formula; symmetry; theory; volume [Å³ per atom]
Ti3CO2; Fddd; DFT (r2SCAN); 9.9